Computed values

bare Ni(111) substrate, ordered monolayer of the carboxylic acid C9H18O2 (R-COOH → RCOO* + ½ H2, R = octyl) / r²SCAN+rVV10 on rev-vdW-DF2 geometries (remark: not checked against measurements; a small difference, which magnifies errors) / energy change per molecule added on taking the packing density from 3.85 to 4.81 per nm² (negative if energy is released) -1.7 eV / energy change per molecule added on taking the packing density from 4.81 to 5.50 per nm² (negative if energy is released) -1.7 eV
bare TiO2(110) in the rutile structure, ordered monolayer of the sulfonic acid C10H5F17O3S (R-SO3H → RSO3* + H*, R = 1H,1H,2H,2H-perfluorodecyl, H* on a surface anion) / BEEF-vdW on rev-vdW-DF2 geometries (remark: not checked against measurements; sensitive to the slab's thickness; a small difference, which magnifies errors) / energy change per molecule added on taking the packing density from 2.09 to 2.61 per nm² (negative if energy is released) -2.3 eV / energy change per molecule added on taking the packing density from 2.61 to 3.49 per nm² (negative if energy is released) -1.1 eV